crystal; case; method; remark; result
low-density amorphous InGaZnO4 (5.24 g/cm³); "Ga atom (neighbours O at 1.79, 1.81 and 1.85 Å; H at 1.69 Å; nearest metal Ga at 3.02 Å; 1.69 Å from the defect) at an O vacancy holding one H (charge -1; as H on metal; the missing O was bonded to 2 Ga and 1 Zn; nearest metals Ga at 1.7 Å, Ga at 1.8 Å, Zn at 3.1 Å, Zn at 3.3 Å and In at 3.4 Å)"; LAK on r2SCAN geometries; "such values missed their lab check; a learned potential made the glass; metals trap two of the electrons, and in HSE06 such forms are almost never as stable as charge +1"; "C_Q (e²qQ/h) of ⁷¹Ga -15.3 MHz; η (EFG) 0.73"
amorphous-phase Ga2O3; "Ga atom (bonded to 6 O; to 5 O without the defect; 3.89 Å from the defect) at an O vacancy holding one H (charge -1; as H on metal; the missing O was bonded to 3 Ga; nearest metals Ga at 1.7 Å, Ga at 1.9 Å, Ga at 2.3 Å, Ga at 3.4 Å and Ga at 3.6 Å)"; LAK on r2SCAN geometries; "such values missed their lab check; a learned potential made the glass; metals trap two of the electrons, and in HSE06 such forms are almost never as stable as charge +1"; C_Q (e²qQ/h) of ⁷¹Ga 6.2 MHz
amorphous oxide of Ga and Zn in the atomic ratio 1:5; "Ga atom (bonded to 4 O; 3.52 Å from the defect) at an O vacancy holding two H (charge 0; as two H on metals; the missing O was bonded to 4 Zn; nearest metals Zn at 1.7 Å, Zn at 1.8 Å, Zn at 2.8 Å, Zn at 2.9 Å and Zn at 3.7 Å)"; HSE06 on r2SCAN geometries; "such values missed their lab check; a learned potential made the glass; the sign means little, as η is near 1"; C_Q (e²qQ/h) of ⁷¹Ga -13.2 MHz
amorphous In-Ga-Zn-O (In:Ga:Zn = 1:3:2); "Ga atom (bonded to 4 O; to 5 O without the defect; 3.59 Å from the defect) at an O vacancy (charge 0; the missing O was bonded to 3 Ga; nearest metals Ga at 1.4 Å, Ga at 1.7 Å, Ga at 1.9 Å, Zn at 3.5 Å and Zn at 3.5 Å)"; LAK on r2SCAN geometries; "such values missed their lab check; a learned potential made the glass"; C_Q (e²qQ/h) of ⁷¹Ga 24.4 MHz
amorphous In-Ga-Zn-O (In:Ga:Zn = 2:1:1); "Ga atom (bonded to 4 O; 3.90 Å from the defect) at interstitial H (charge -1; as H on metal; nearest metals Zn at 1.6 Å, Zn at 1.7 Å, In at 2.6 Å, Ga at 2.9 Å and Zn at 3.2 Å)"; r²SCAN; "such values missed their lab check; a learned potential made the glass; usually not the lowest form at this charge; includes a lasting rearrangement of the glass"; "C_Q (e²qQ/h) of ⁷¹Ga -8.6 MHz; η (EFG) 0.69"